Calculations on Mg<sub>3</sub>InGa<sub>8</sub> in P3m1, no. 156 with r2SCAN yield an electronic DOS at the Fermi energy of 0.36 per eV per atom.
Calculations on WMnP2 in P63/mmc with r2SCAN yield an imaginary part of the interband dielectric function at 3 eV of 14 and an imaginary part of the interband dielectric function at 5 eV of 12.
With r2SCAN+rVV10 shifted to the HSE06 gap, we obtain for Rb<sub>2</sub>TeBr<sub>4</sub>F<sub>2</sub> in C2/m, no. 12 a principal refractive index at 589 nm (51° from a) of 1.76, a n(589 nm) at 38° from c of 2.31 and a refractive index along the b axis at 589 nm of 2.47.
Calculations on SrMgZn<sub>2</sub>Ge<sub>2</sub> in P-3m1, no. 164 with r2SCAN yield an electric field gradient V<sub>zz</sub> at Ge of 0.06 ×10²¹ V/m², a (V<sub>xx</sub> − V<sub>yy</sub>)/V<sub>zz</sub> at the Ge site of 0.00, a Ge quadrupolar coupling magnitude of 0.303 MHz and a highest-frequency Ge NQR line of 0.051 MHz.
With r2SCAN+rVV10, we obtain for SrCaAsI in R3m, no. 160 a heat of formation of -1.67 eV atom⁻¹.
With r2SCAN, we obtain for CaZn<sub>2</sub>(AsO<sub>4</sub>)<sub>2</sub> in P-1, no. 2 an average Bader charge of Ca of 1.68 e, an average Bader charge of Zn of 1.38 e, an average Bader charge of As of 2.82 e and an average Bader charge of O of -1.26 e.
Calculations on MgGa<sub>4</sub>Al<sub>3</sub> in Pmma, no. 51 with r2SCAN yield an atomic volume of 17.1 Å^3/atom.
Calculations on Rb<sub>2</sub>CoNpO<sub>6</sub> in I4/mmm, no. 139 with r2SCAN+U shifted to the HSE06 gap yield a n(E ⊥ c) at 589 nm of 2.71 and an index of refraction for c-polarized light (589 nm) of 2.00.
Calculations on Sc<sub>2</sub>Ru<sub>3</sub>Si<sub>5</sub> in Ibam, no. 72 with r2SCAN yield a volume-normalised absorption cross-section of a small spherical particle in water over 400–700 nm of 9.9 μm²/μm³ and a volume-normalised absorption cross-section of a small spherical particle in water over 700–1350 nm of 4.5 μm²/μm³.
Calculations on SrMn<sub>2</sub>CrF<sub>8</sub> in Cmmm, no. 65 with r2SCAN+U yield a G of 20.6 GPa, a modulus of elasticity of 56.6 GPa, a lateral contraction ratio ν of 0.37, a density ρ of 3.78 g/cm³, a B of 71.1 GPa and a Ranganathan–Ostoja-Starzewski anisotropy index of 7.1.
With r2SCAN+rVV10 shifted to the HSE06 gap, we obtain for InGaTe<sub>3</sub> in P2<sub>1</sub>/c, no. 14 a zero-frequency electronic refractive index of 3.11, an ε<sub>∞</sub> of 9.65, a real refractive index (589 nm) of 3.76, a long-wavelength Δn of 0.184, a birefringence (λ = 589 nm) of 0.302 and a photon energy at which the direct absorption coefficient reaches 1 μm⁻¹ of 1.67 eV.
With r2SCAN+U, we obtain for NaCaPuBr<sub>6</sub> in P-31c, no. 163 a Pu 6d PDOS per atom integrated over occupied states of 1.9, a Pu 5f PDOS per atom integrated over occupied states of 5.2, a normalized first moment of the occupied Pu 5f projected density of states about the VBM of -0.57 eV, a Br 4p PDOS per atom integrated over occupied states of 5.5 and a normalized first moment of the occupied Br 4p projected density of states about the VBM of -2.01 eV.